When a (001)-oriented surface of Ba<sub>4</sub>RuO<sub>5</sub> [Immm, orthorhombic] is calculated with r²SCAN, the surface energy is 0.45 J/m2.
We ran r²SCAN on a (110)-oriented surface of Hf<sub>2</sub>TaO<sub>2</sub>N<sub>3</sub> [Cmcm, orthorhombic] and found that its surface energy is 1.12 J/m2.
When a (20-21)-oriented surface of D019 Co<sub>3</sub>Pt is calculated with r²SCAN, the surface energy is 2.33 J/m2.
We ran r²SCAN on a (10-10)-oriented surface of RhTc<sub>2</sub>O<sub>6</sub> [P-31m, trigonal] and found that its surface energy is 1.41 J/m2.
When a (131)-oriented surface of Sr<sub>2</sub>Pt<sub>8</sub>As [Amm2, orthorhombic] is calculated with r²SCAN, the surface energy is 1.37 J/m2.
We ran r²SCAN on a (10-10)-oriented surface of ZrVZn<sub>4</sub> [P6<sub>3</sub>mc, hexagonal] and found that its surface energy is 1.74 J/m2.
When a (110)-oriented surface of As<sub>2</sub>SeS<sub>2</sub> [P2<sub>1</sub>/c, monoclinic] is calculated with r2SCAN+rVV10, the surface energy is 0.26 J/m2.
When the (011) surface of La23TcO25(O2)11F [Pm] is calculated with r²SCAN (remark: may be polar), the surface energy is 0.68 J/m2.
When a (101)-oriented surface of PrNi<sub>2</sub>Sb<sub>2</sub> [P4/nmm, tetragonal] (nonmagnetic calculation) is calculated with r²SCAN, the surface energy is 1.01 J/m2.
When a (10-11)-oriented surface of AlSbTeO<sub>6</sub> [P312, trigonal] is calculated with r2SCAN+D4, the surface energy is 0.90 J/m2.
When a (101)-oriented surface of Ca<sub>7</sub>BeMn<sub>8</sub>Te<sub>8</sub>O<sub>48</sub> [P1, triclinic] is calculated with r2SCAN+U (remark: may be polar), the surface energy is 1.12 J/m2.
When a (110)-oriented surface of ZnCN<sub>2</sub> [I-4m2, tetragonal] is calculated with r²SCAN, the surface energy is 0.71 J/m2.